DFT results

Within r2SCAN, monoclinic K2Nb3O11Sb [C2, no. 5] is found to have an average volume per atom of 12.5 Å^3/atom. Within HSE06, monoclinic BiCaO5P [P2_1/c, no. 14] is found to have a calculated min. direct gap of 5.39 eV. pyrite CoS2 was studied in r2SCAN, where its total magnetic moment per atom equals 0.33 μ_B/atom. When it is measured, the saturation moment per atom is 0.28 μB (pyrite). Ge3As6S [P4/mmm] was studied in r²SCAN+rVV10, where its total magnetic moment per atom equals 0.00 μ_B/atom. Within r2SCAN, the (20-1) surface plane of monoclinic Ge2Ru [C2/m, no. 12] is found to have a surface energy of 1.10 J m⁻². Within diffusion Monte Carlo on cohesion (with LDA's fixed nodes), rock-salt ClNa [Fm-3m, no. 225] is found to have an E_coh (DMC) of 3.33 eV atom⁻¹. Measurements on it find a cohesive energy of 153 kcal/mol. Within r²SCAN+rVV10, La2ZnNiS5 [Ima2] is found to have a mass density of 4.78 g/cc, an energy above the lowest-energy combination of other phases of 75 meV atom⁻¹ and a cohesive energy of 5.05 eV atom⁻¹. Within r2SCAN, tetragonal Co6Pd9Rh4Sn [P4/mmm, no. 123] is found to have a formation energy per atom of -0.10 eV atom⁻¹. Within PET-OMat, harmonic, on a structure that the potential relaxed and DFT didn't, orthorhombic O5RhSr3 [Immm, no. 71] is found to have a lowest Γ-point optical phonon frequency from a machine-learned potential (negative if imaginary) of -37 cm⁻¹, a MLIP highest zone-center phonon frequency without the non-analytical correction of 715 cm⁻¹, a lowest cell-doubling zone-boundary phonon frequency (MLIP, imaginary modes shown as negative) of -169 cm⁻¹, a frequency of the most unstable phonon mode with a machine-learned interatomic potential (negative, or 0 if all modes are stable) of -169 cm⁻¹ and a maximum phonon frequency (machine-learning potential) of 780 cm⁻¹. Within r2SCAN, orthorhombic AgCaTi5 [Cmc2_1, no. 36] (remark: the magnetic order is undecided) is found to have a maximum local moment m_max of 0.75 μ_B, a magnetisation μ0M of 0.00 T and a Fermi-level spin polarization magnitude of 0.00 %. hexagonal CrRhV4 [P6_3/mmc, no. 194] was studied in r2SCAN, where its calculated bandgap energy equals 0.00 eV. Sc5C3As [Cmcm] was studied in r2SCAN (remark: the magnetic order is undecided), where its magnetisation μ0M equals 0.08 T and its Fermi-level spin polarization magnitude equals 51 %. Within r2SCAN, orthorhombic SiSn3 [P222_1, no. 17] is found to have a formation energy per atom of 0.07 eV atom⁻¹. monoclinic Ag3Ba3V4 [C2/m, no. 12] (non-spin-polarized) was studied in r2SCAN, where its mass density equals 5.79 g/cc, its cohesive energy equals 3.43 eV atom⁻¹ and its electronic density of states at the Fermi level N(EF) equals 1.095 per eV per atom. Within r2SCAN, monoclinic O5Ru2Zn [Cc, no. 9] is found to have an average volume per atom of 10.7 Å^3/atom. monoclinic InPtSi2 [P2_1/m, no. 11] was studied in r2SCAN, where its formation energy per atom equals -0.35 eV atom⁻¹.